Computed values

Calculations on δ′-NbN with r²SCAN yield a density of states N(E) averaged over approximately EF ± 0.2 eV of 0.301 states/eV per atom and a ⟨vF⟩ of 4.226 10⁵ m/s.
With DFT-LDA, we obtain for a tantalum atom occupying a niobium lattice site in MoNbS4 (space group P-6m2) (substituted fraction x = 1/4) (remark: doubtful: it includes the strain energy of another functional's geometry) a ΔE_sub of -0.08 eV.
With mBJ, we obtain for ordered ThSe0.5S2.5 (space group Pm) a directionally averaged hole effective mass (harmonic mean) of 1.610 m_e.
Calculations on a sheet of MoWS4 with GGA-PBEsol yield an ionisation energy of 5.86 eV.
Calculations on the (001) face of Na (space group Pm-3n) (4.1 Å thick) with PW91 yield a workfunction of 2.62 eV. Experimentally, Na (phase not stated) has a work function of 2.75 eV (polycrystal or average over low-index faces).
With GGA-PBEsol, we obtain for a neutral silicon antisite on the tin site (next to 1 Si and 3 Sn) in ordered Sn0.375Si0.625 (space group P1) (32-atom supercell) a density of states N(E) averaged over approximately EF ± 0.4 eV of 0.148 states/eV per atom.
Calculations on Cl substituting for O (site 2 of 6) in TiSiO4 (space group P2) (1 in 24) with GGA-PBEsol yield a length of lattice vector a of 5.883 Å, a unit-cell edge length b of 5.362 Å, a c-axis length of 9.291 Å, an average distance from the dopant site to its 2 nearest neighbors of 2.335 Å and a ΔV_atom/V_atom of 2.351 %.
Calculations on LiTi2O4 (space group Imm2) with r²SCAN yield a length of lattice vector a of 3.804 Å, a unit-cell edge length b of 4.033 Å and a c-axis length of 9.034 Å.
Calculations on Ni6As2P (space group P-6) with r²SCAN (remark: doubtful: it includes the strain energy of another functional's geometry) yield a formation energy per atom of -0.32 eV/atom.
Calculations on a (010) thin film of CuCoSi2 (~11 Å thick, indexed on the ordered crystal's axes, outermost Cu replaced by Au) with GGA-PBE yield a density of states N(E) averaged over approximately EF ± 0.2 eV of 0.529 states/eV per atom.
With GGA-PBE, we obtain for the (010) face of SnIn3 (space group Cm) (11.0 Å thick) a workfunction of 3.89 eV.
Calculations on scandium on a lattice site (site 2 of 2) in 9R Li (substituted fraction x = 1/48) with vdW-DF-cx yield a density of states N(E) averaged over approximately EF ± 0.4 eV of 0.520 states/eV per atom.
Calculations on a boron atom occupying a nitrogen lattice site (next to 2 Hf and 4 Zr) in ordered Hf0.75Zr0.25N (space group P4/mmm) (substituted fraction x = 1/16) with GGA-PBEsol (remark: doubtful) yield a ΔE_sub of 2.52 eV.
With PBEsol+D3, we obtain for a (111) thin film of In (approx. thickness 10 Å, Mg instead of the outermost In) (remark: doubtful) a density of states N(E) averaged over approximately EF ± 0.2 eV of 0.371 states/eV per atom.
With HSE06@PBE, we obtain for a two-dimensional (2D) nanosheet of ZrHf2S6 (space group C2/m) (2-layer slab) a calculated minimum direct band gap of 2.188 eV.
With PBEsol0, we obtain for In6Al2Sb7As (space group Cm) (remark: doubtful: it includes the strain energy of another functional's geometry) a mixing enthalpy with respect to Fmm2 In8Sb7As and Fmm2 Al8Sb7As of 2.216 meV/atom.
Calculations on a neutral Ga vacancy (site 2 of 5) in InGa5N6 (space group P1) (24-atom cell, from the pure elements) with GGA-PBEsol (remark: doubtful: it relaxed to a cell whose proportions differ from the given one's by over 8%) yield an E_form of 7.58 eV.
With GGA-PBEsol, we obtain for the (010) surface of In2Ga2PAs3 (space group Cm) (10.3 Å film) a nearest-neighbor distance averaged over all atoms of 2.454 Å, a z_max − z_min of the slab's atomic positions of 9.055 Å and a shortest interatomic distance of 2.344 Å.
Calculations on the (11-20) surface of PbGeCSi (space group R3m) (5.8 Å film) with GGA-PBE yield a density of states N(E) averaged over approximately EF ± 0.2 eV of 0.554 states/eV per atom.
Calculations on Sb substituting for Ge (site 2 of 3) in Ge3Si3N8 (space group Cc) (1 in 6) with MACE-MPA-0+D3(BJ) (machine-learned potential) yield a ΔE_sub of 2.86 eV.
With GGA-PBEsol, we obtain for the (110) surface of TaVC2 (space group P4/mmm) (4.3 Å film) a surface energy per unit area of 1.80 J m-2.
Calculations on the (010) surface of HfZrO4 (space group Pmmn) (7.2 Å film) with GGA-PBEsol yield an EA of 2.49 eV.
Calculations on InB2P3 (space group Imm2) with PBEsol+D3(BJ) (remark: doubtful: it includes the strain energy of another functional's geometry) yield a formation energy per atom of -0.11 eV/atom.
With DFT-LDA, we obtain for the (100) surface of YNi2B2C (space group I4/mmm) (3.5 Å film) a workfunction of 4.51 eV.
With DFT-LDA, we obtain for a magnesium atom occupying a lithium lattice site (site 2 of 2) in Li2AgCuH4O4 (space group P2) (substituted fraction x = 1/4) (remark: doubtful: it includes the strain energy of another functional's geometry) a ΔE_sub of -0.17 eV.
Calculations on C49 TiSi2 (space group Cmcm) with optB88-vdW yield a density of states N(E) averaged over approximately EF ± 0.2 eV of 0.256 states/eV per atom.
Calculations on a neutral Se-on-S antisite in SnSSe (space group P-3m1) (24-atom cell, from the pure elements) with MACE-MPA-0 (machine-learned potential) (remark: doubtful: it includes the strain energy of another functional's geometry) yield an E_form of 0.10 eV.
With GGA-PBE, we obtain for the (0001) face of SnO2 (space group P3_221) (6.3 Å thick) a calculated minimum direct band gap of 1.536 eV. Experiment gives SnO2 (P42/mnm) a band gap of 3.6 eV (n-type).
Calculations on a two-dimensional (2D) nanosheet of Sn2Ge2S5Se3 with GGA-PBEsol (remark: doubtful) yield an ionisation energy of 5.85 eV.
Calculations on vanadium on a lattice site in body-centered cubic Ta (substituted fraction x = 1/32) with GGA-PBE yield a ΔE_sub of 0.22 eV.
Calculations on a lead atom occupying an aluminum lattice site (site 3 of 3) in ordered Ga0.5Al0.5As (space group P3m1) (substituted fraction x = 1/12) with PET-OMat-S+D3(BJ) (machine-learned potential) yield a ΔE_sub of 1.79 eV.
With GGA-PBE, we obtain for an aluminum atom occupying a zinc lattice site (site 2 of 6) in Zn6S5Te (space group P3m1) (substituted fraction x = 1/18) a ΔE_sub of 0.85 eV.